## Cu (space group Fm-3m), solute Ru on the (111) surface, unreconstructed, with the A step (close-packed, with a square microfacet), on the vicinal (557) surface with terraces 12.4 Å wide, one Ru per 7.6 Å of step, with Ru attached to the step as an adatom
r²SCAN+rVV10 on rescaled PBEsol geometries results
magnetic moment of Ru: 2.0 μB